At the LDA level, a neutral Ge vacancy (next to 3 Ca and 6 Mg) in CaMgGe (P31m, no. 157) (27-atom supercell) (remark: doubtful) shows a net spin magnetisation per cell of 0.001 Bohr magnetons.